Calculated properties

compound; space group; theory; result
NaCa2ScBr8; P2/m; r2SCAN+rVV10 shifted to the HSE06 gap; "refractive index (589 nm, 31° from c) 1.85; principal refractive index at 589 nm (30° from a) 1.88; refractive index for 589 nm light polarised parallel to the b-axis 1.89"
Cs; P63/mmc; r2SCAN; electron population outside the atomic regions per formula unit 0.02
C9H6N2O; P-1; r2SCAN+rVV10; "mean Bader effective charge Q_B of C 0.34 e; mean Bader effective charge Q_B of H 0.11 e; mean Bader effective charge Q_B of O -1.14 e; mean Bader effective charge Q_B of N -1.29 e"
ordered TlIn0.5Al0.5Te2; C2; r2SCAN+rVV10; atomic volume 35.4 Å³ per atom